First-principles data

Formula  Case  Method  Remark  Result
Si44N62H26 model of a-SiN:H with 20% hydrogen content  reaction Si-N + HF → Si-F + H-N of one molecule with one Si-N bond, one representative scissile bond (1.76 Å), attacked Si centre bound to 4 N, leaving-group N bound to 1 H and 2 Si at 103° and 121° to the scissile bond  rev-vdW-DF2 on r2SCAN+rVV10 geometries  the same calculation in r2SCAN+rVV10 missed its lab check on reaction energies; the glass is a bond-switching model; the attacked bond doesn't fully break  ΔEr with respect to the isolated gas molecule and the empty glass host (exothermic if < 0) 0.26 eV
reaction Zr(N(CH3)2)* → Zr* + N(CH3)2* on Si-terminated ZrSi2(021) (axes c < a < b)  -  optB88-vdW//rev-vdW-DF2  this method puts whole depositions too far uphill  reaction energy at infinite separation of the adsorbed species 0.12 eV
MoF* dissociation to Mo* and F* on the Mo(321) surface  -  rev-vdW-DF2  this method puts whole depositions too far uphill  reaction energy at infinite separation of the adsorbed species -0.21 eV
aminated (001) surface of monoclinic HfO2, with 3.8 bridging NH2 and 3.8 bridging OH per nm²  etch step HBr(g) → Br (on 1 Hf) + H (on 1 O) (HBr splitting its H-Br bond, starting over Hf and O), simulation cell with a 1.06 nm² cross-section parallel to the surface  ωB97M-V//r2SCAN+rVV10  not checked against measurements; the surface is metastable, as it has a lower form  reaction energy from the separated reactants to the product -1.58 eV
the reaction SiClF2* → SiClF* + F* on Si-terminated CoSi2(111)  -  optB88-vdW//rev-vdW-DF2  not checked against measurements  reaction energy at infinite separation of the adsorbed species 0.47 eV
surface decomposition of SiHBr* to SiH* + Br* on the Si termination of Mo3Si(110)  -  optB88-vdW//rev-vdW-DF2  not checked against measurements  reaction energy at infinite separation of the adsorbed species -0.09 eV
RhCl3* + Si* → RhCl2* + SiCl* on Rh(111)  -  rev-vdW-DF2  this method puts whole depositions too far uphill  reaction energy at infinite separation of the adsorbed species -0.38 eV
CHCHCHCHC* + O* → CHCCHCHC* + OH* on Ni(111)  -  rev-vdW-DF2  not checked against measurements  reaction energy at infinite separation of the adsorbed species -0.06 eV
Ir(PF3)4* → Ir(PF3)3* + PF3* step on the Si-terminated IrSi(011) surface, indexed with b < a < c  -  rev-vdW-DF2  this method puts whole depositions too far uphill  reaction energy at infinite separation of the adsorbed species -1.78 eV
bare (0001) face of ruthenium  reaction Ru(tmm)(CO)3 → Ru(tmm)(CO)2* + CO* (Ru(tmm)(CO)3 = tricarbonyl(trimethylenemethane)ruthenium) at a full inhibitor layer of acetylacetone (enol) (bound by Hacac → C5H7O2* + ½ H2; 2.5 per nm²), cell footprint 1.57 nm²  r2SCAN+rVV10  not checked against measurements; the inhibitors move aside, over an unknown barrier  E(adsorbed products) − E(separated reactants) -2.52 eV
amorphous SiO2 with 4.1 OH/nm²  reaction O-H* + SiH(NMe2)3 → O-Si(NMe2)3* + H2 (SiH(NMe2)3 = tris(dimethylamino)silane), cell footprint 1.45 nm²  r2SCAN+rVV10  not checked against measurements; one patch of a glass that a learned potential made; the slab has a lower form  E(adsorbed products) − E(separated reactants) -1.88 eV; energy of the separated products relative to the separated reactants -1.81 eV; E(separated products) − E(separated reactants), with the surface annealed -1.94 eV; E_des of the gaseous product 0.08 eV
formation of dmap* and BH* from BHOCH(CH2N(CH3)2)(CH3)* on the (111) surface of copper  dmap: 1-dimethylamino-2-propoxide  RPBE//rev-vdW-DF2  not checked against measurements  reaction energy at infinite separation of the adsorbed species 1.31 eV